MACE-MPA-0 (machine-learned potential) predicts that orthorhombic magnesium manganese(III) oxide (MgMn₂O₄) (space group Fddd, orthorhombic) (remark: doubtful) has a softest optical mode frequency at q = 0 (negative if unstable) of 121.8 1/cm.

rev-vdW-DF2 predicts that 1T-TaSe2 (space group P-3m1) has a softest optical mode frequency at q = 0 (negative if unstable) of 147.1 1/cm.

PBE gives hexagonal diamond Si (space group P63/mmc) a softest optical mode frequency at q = 0 (negative if unstable) of 102.0 1/cm.

r2SCAN predicts that Zn2InAlO5 (space group P63/mmc) (+2% biaxial strain in the (0001) plane, other dimensions held) has a softest optical mode frequency at q = 0 (negative if unstable) of 43.93 1/cm, a relative permittivity εr (electronic contribution, averaged over directions) of 3.865, a long-wavelength refractive index n∞ averaged over polarisation directions of 1.966 and a linear birefringence (e-ray index minus o-ray index) of -0.038.